- CsKI2 in P4/mmm, tetragonal: r²SCAN+rVV10 shear modulus 8 GPa, Young's modulus 20 GPa
- Zr2SnGeTe2 in P4/nmm, tetragonal: r2SCAN shear modulus 59 GPa, Young's modulus 147 GPa
- alpha-Si3N4: r2SCAN shear modulus 145 GPa, Young's modulus 362 GPa [experiment: Young's modulus = 310 GPa (α, ceramic); Si3N4 (phase not stated): shear modulus = 121 GPa (ceramic, 298 K, extrapolated to zero porosity)]
- CuIrTe2 in P-3m1, trigonal: PBEsol shear modulus 40 GPa, Young's modulus 108 GPa
- Mo5SiP4 in P-6m2, hexagonal: r2SCAN shear modulus 138 GPa, Young's modulus 345 GPa
- Lu7BiMo4O24 in P2: r²SCAN+U shear modulus 77 GPa, Young's modulus 201 GPa
- Hf2TlC in R-3m, rhombohedral: r2SCAN shear modulus 89 GPa, Young's modulus 220 GPa
- Mo3Al2Si4 in C222: r2SCAN shear modulus 146 GPa, Young's modulus 352 GPa
- K3C4S in R-3m, rhombohedral: PBEsol shear modulus 25 GPa, Young's modulus 61 GPa
- Ti3N2Cl2 in R-3m, rhombohedral: r2SCAN shear modulus 31 GPa, Young's modulus 77 GPa
- LiBO2 in P21: r2SCAN shear modulus 32 GPa, Young's modulus 81 GPa
- Ni6GeSiB in P-6: r2SCAN shear modulus 81 GPa, Young's modulus 216 GPa
- Pt7AsS13 in P2/m, monoclinic: r2SCAN shear modulus 27 GPa, Young's modulus 68 GPa
- MnCo3 in Fm-3m, cubic: r2SCAN shear modulus 103 GPa, Young's modulus 260 GPa
- Mn3Co in Immm: r2SCAN shear modulus 68 GPa, Young's modulus 170 GPa
- Cu2TiSe3 in Pmmn, orthorhombic: r²SCAN+rVV10 shear modulus 18 GPa, Young's modulus 45 GPa
- BaSbI in P2_1/m, monoclinic: r²SCAN+rVV10 shear modulus 19 GPa, Young's modulus 47 GPa
- NiPtRhIrO6 in R3, rhombohedral: r²SCAN+U shear modulus 97 GPa, Young's modulus 256 GPa
- ZnBe26O27 in F-43m: r2SCAN shear modulus 154 GPa, Young's modulus 374 GPa
- PbHfO3 in R3c, rhombohedral: r2SCAN shear modulus 66 GPa, Young's modulus 161 GPa
- Gd3ScO6 in P2_1/c, monoclinic: r2SCAN shear modulus 66 GPa, Young's modulus 173 GPa
- TaMoNiBe3 in R3m: r2SCAN shear modulus 121 GPa, Young's modulus 303 GPa
- Zn2BiSb3 in P4_1, tetragonal: r2SCAN shear modulus 22 GPa, Young's modulus 56 GPa
- Cu3Ga2VO6 in Cmcm: r²SCAN+U shear modulus 59 GPa, Young's modulus 158 GPa
- MgW4O12 in P1, triclinic: r²SCAN+U shear modulus 77 GPa, Young's modulus 186 GPa
- K2NaP in R3m: r2SCAN shear modulus 10 GPa, Young's modulus 23 GPa
- CsZnBi2 in I4/mmm: r2SCAN shear modulus 11 GPa, Young's modulus 29 GPa
- YAl7N8 in P3m1, trigonal: r2SCAN shear modulus 99 GPa, Young's modulus 252 GPa
- Y2(CN2)3 in C2/m, monoclinic: r2SCAN shear modulus 46 GPa, Young's modulus 122 GPa
- TiVO3 in R3c: r2SCAN shear modulus 87 GPa, Young's modulus 231 GPa
- Mg2TiWN4 in I-4m2, tetragonal: r2SCAN shear modulus 189 GPa, Young's modulus 454 GPa
- Pt2SiS6 in P-31m: r²SCAN+rVV10 shear modulus 33 GPa, Young's modulus 80 GPa